Computed values

| formula | space group | system | method | remark | result |
|---|---|---|---|---|---|
| HfZrN2 | P-3m1 | - | HISS | - | density of electronic states g(E) within roughly 0.2 eV on either side of the Fermi level 0.213 states/eV per atom |
| orthorhombic MgSc3O (magnesium scandium oxide) | Pmmm, #47 | - | r2SCAN+D3(BJ) | - | density of electronic states g(E) within roughly 0.2 eV on either side of the Fermi level 0.649 states/eV per atom |
| AuInSn | R-3m | - | DFT (PBEsol) | - | density of electronic states g(E) within roughly 0.2 eV on either side of the Fermi level 0.377 states/eV per atom |
| monoclinic TiSn2Se6 (titanium tin selenide) | C2/m, #12 | - | vdW-DF-cx | - | density of electronic states g(E) within roughly 0.2 eV on either side of the Fermi level 0.332 states/eV per atom |
| Ti3Mg2 | R-3m | -1.6% biaxial strain in the (0001) plane | LDA (VWN) | - | density of electronic states g(E) within roughly 0.2 eV on either side of the Fermi level 1.559 states/eV per atom; DOS spin polarization near EF 3.52 %; largest single-site spin moment (m_max) 0.564 μB |
| trigonal Sc3HfSn2C2 (scandium hafnium tin carbide) | P3m1, #156 | - | DFT (PBEsol) | - | density of electronic states g(E) within roughly 0.2 eV on either side of the Fermi level 0.340 states/eV per atom; VRH shear modulus G 76.66 GPa; E_Hill 186.9 GPa; C11 226.1 GPa; C12 63.77 GPa; C13 51.69 GPa |
| tetragonal HfRu2P2 (hafnium ruthenium phosphide) | I4/mmm, #139 | - | DFT (LDA) | - | density of electronic states g(E) within roughly 0.2 eV on either side of the Fermi level 0.347 states/eV per atom |
| cubic intermetallic PdCuZn2 | Fm-3m, #225 | lattice fixed to that of PdCuAl2 | AM05 | - | density of electronic states g(E) within roughly 0.2 eV on either side of the Fermi level 0.310 states/eV per atom; mean magnitude of the group velocity on the Fermi surface 11.14 10⁵ m/s |
| B2 ruthenium monosilicide | - | -1.2% uniaxial deformation along [111] | MS2 | - | density of electronic states g(E) within roughly 0.2 eV on either side of the Fermi level 0.116 states/eV per atom |
| trigonal YHfAu2Ge2 (yttrium hafnium gold germanide) | P-3m1, #164 | - | DFT (PBEsol) | - | density of electronic states g(E) within roughly 0.2 eV on either side of the Fermi level 0.568 states/eV per atom; VRH shear modulus G 41.07 GPa; E_Hill 110.0 GPa; νH 0.338; longitudinal wave speed cL in a polycrystal 3.811 km s⁻¹; transverse wave speed cT in a polycrystalline solid 1.883 km s⁻¹ |
| tetragonal Se1 Te3 Zn4 | P4/mmm, #123 | - | HISS | - | density of electronic states g(E) within roughly 0.2 eV on either side of the Fermi level 0.245 states/eV per atom |
| cubic intermetallic MgAg5 | F-43m, #216 | - | DFT (PBEsol) | - | density of electronic states g(E) within roughly 0.2 eV on either side of the Fermi level 0.360 states/eV per atom |
| WMo2Ta | P4/mmm | on the lattice of WMo2Cr | PBEsol+SOC | - | density of electronic states g(E) within roughly 0.2 eV on either side of the Fermi level 0.446 states/eV per atom; mean magnitude of the group velocity on the Fermi surface 7.527 10⁵ m/s |
| monoclinic InAu2Sb (indium gold antimonide) | Pm, #6 | -0.75% uniaxial deformation along [010] | HSEsol+SOC | doubtful: it relaxed to a cell whose proportions differ from the given one's by over 8% | density of electronic states g(E) within roughly 0.2 eV on either side of the Fermi level 0.324 states/eV per atom; mean magnitude of the group velocity on the Fermi surface 10.11 10⁵ m/s; strain energy Es 0.156 meV atom⁻¹; uniaxial tensile stress (negative in compression) -0.280 GPa |
| W2GaC | R3m | +2.4% biaxial strain in the (0001) plane | DFT (PBEsol) | - | density of electronic states g(E) within roughly 0.2 eV on either side of the Fermi level 0.576 states/eV per atom; mean magnitude of the group velocity on the Fermi surface 5.030 10⁵ m/s; average of the two in-plane principal stresses (tension taken as positive) 5.053 GPa |
| orthorhombic Ni5Ge (nickel germanide) | Cmmm, #65 | - | hybrid DFT (HSE06) | - | density of electronic states g(E) within roughly 0.2 eV on either side of the Fermi level 0.259 states/eV per atom; DOS spin polarization near EF 7.13 %; largest single-site spin moment (m_max) 0.876 μB |
| tetragonal intermetallic Hf2RhCu3 | P4mm, #99 | pressurized to 8 GPa | DFT (r2SCAN) | - | density of electronic states g(E) within roughly 0.2 eV on either side of the Fermi level 0.453 states/eV per atom |
| CaAg2InS4 | I-42m | - | HSEsol | - | density of electronic states g(E) within roughly 0.2 eV on either side of the Fermi level 0.143 states/eV per atom |
| trigonal Al1 N3 P1 Sb3 | P3m1, #156 | - | r2SCAN+SOC | - | density of electronic states g(E) within roughly 0.2 eV on either side of the Fermi level 0.127 states/eV per atom |
| rhombohedral intermetallic SrPtCuZn | R3m, #160 | +2.4% uniaxial deformation along [1-100] | DFT (r2SCAN) | - | density of electronic states g(E) within roughly 0.2 eV on either side of the Fermi level 0.361 states/eV per atom; mean magnitude of the group velocity on the Fermi surface 6.570 10⁵ m/s; strain energy Es 3.840 meV atom⁻¹; uniaxial tensile stress (negative in compression) 2.302 GPa |
| PdAuAgCu | P4mm | - | r2SCAN+D3(BJ)-ATM+SOC | - | density of electronic states g(E) within roughly 0.2 eV on either side of the Fermi level 0.296 states/eV per atom; mean magnitude of the group velocity on the Fermi surface 8.518 10⁵ m/s |
| tetragonal intermetallic BaPt2Cu4 | I4/mmm, #139 | - | SCAN | - | density of electronic states g(E) within roughly 0.2 eV on either side of the Fermi level 0.373 states/eV per atom |
| rhombohedral S1 Si1 Y2 | R-3m, #166 | - | DFT (r2SCAN) | - | density of electronic states g(E) within roughly 0.2 eV on either side of the Fermi level 0.231 states/eV per atom; mean magnitude of the group velocity on the Fermi surface 4.773 10⁵ m/s; VRH shear modulus G 46.34 GPa; E_Hill 115.0 GPa; C11 123.2 GPa; C12 45.74 GPa |
| Cu3Au-type VIr3 | - | - | DFT (r2SCAN) | - | density of electronic states g(E) within roughly 0.2 eV on either side of the Fermi level 0.484 states/eV per atom; mean magnitude of the group velocity on the Fermi surface 5.198 10⁵ m/s |